r2SCAN+rVV10 predicts that hexagonal Ta4AlC3 (0001)/cubic BaSe (100) has a shortest interfacial contact distance of 2.69 Å and an interface dipole Δ of 2.80 eV.

r2SCAN+rVV10 predicts that Fm-3m Na2O(111) on C2/c BiVO4(110) has an interfacial work of separation of 1.13 J/m2, a shortest interfacial contact distance of 2.07 Å and an interface dipole Δ of -1.59 eV.